We ran HSE06@PBE on the (112̄0) surface of rhombohedral Li₂TaSbO₆ [R3̄] (10.4-Å-thick slab) and found that its computed bandgap energy is 3.96 eV.

When orthorhombic GeSiO₄ [Pmmm] is calculated with PBEsol, the unit-cell edge length a is 2.785 Å, the b lattice parameter is 6.097 Å, the lattice parameter c is 6.111 Å, the mass density is 5.272 g/cm³, the avg. NN distance rNN is 1.817 Å and the average bond length from Si to its 6 closest atoms is 1.819 Å.

When the (010) surface of monoclinic NiVTe₄ [P2₁/m] (5.4-Å-thick slab) is calculated with PBEsol, the computed bandgap energy is 0.00 eV.

When a 2D sheet of graphite (carbon) [P6₃/mmc] (3-layer slab) is calculated with rVV10, the energy of cleavage is 0.47 J/m^2.

We ran MS2 on the (010) surface of In3P2As [Imm2] (12.8 Å film) and found that its valence band maximum below the vacuum level is 5.20 eV.

When the (001) surface of tetragonal lanthanum carbide [I4/mmm] (19.6-Å-thick slab) is calculated with LDA, the surface energy σ is 1.05 J/m^2.

We ran SevenNet-0 (machine-learned potential) on FeCoPd4 [Cm] and found that its formation energy is 0.01 eV atom⁻¹.

When the neutral point defect Mo_Ta in trigonal TaWMo [P3m1] (27 atoms per supercell) is calculated with PBE, the average nearest-neighbor outward relaxation at the defect site is -0.023 Å and the largest host-atom relaxation distance is 0.036 Å.

When a 2D sheet of monoclinic Hf₂SSe₂Te [Pm] (3-layer slab) is calculated with LDA (remark: doubtful), the density of states within about 0.2 eV of the Fermi energy is 0.117 states/eV per atom.

When a sheet of WTe2 [Pmn21] (3 layers) is calculated with PBE+D3(BJ), the density of states within about 0.2 eV of the Fermi energy is 0.202 states/eV per atom.

We ran PW91 on orthorhombic YAlIn₂N₄ [Cmmm] and found that its transverse sound velocity vt of the polycrystalline aggregate is 3.667 km/s and its θD^el is 523.5 K.

We ran PBE on tetragonal CaFe₂PAs [I4mm] and found that its unit-cell edge length a is 3.898 Å and its lattice parameter c is 10.23 Å.

When a 2D sheet of Si₄H (H → Cl in the outermost H layer) is calculated with PBEsol, the electron affinity is 4.89 eV.

We ran SevenNet-l3i5 (machine-learned potential) on the neutral point defect v_O (site 4 of 4) in rhombohedral MgZn₅O₆ [R3] (24-atom supercell, referenced to the pure elements) and found that its E_f is 4.53 eV.

We ran PBEsol on the (100) surface of rutile-type zirconium(IV) oxide (9.7-Å-thick slab) and found that its avg. NN distance rNN is 1.999 Å, its slab thickness d between the centres of the outermost atoms is 9.209 Å and its minimum distance between any two atoms is 1.976 Å.

When the neutral point defect Ga_P in tetragonal GaAlP₂ [P4̄m2] (32 atoms per supercell) is calculated with revPBE (remark: doubtful: the moment doesn't fit the electron count, so bands are partly filled on this k-mesh), the net spin magnetization integrated over the cell is 0.888 μB and the highest spin moment of any atom is 0.124 μB.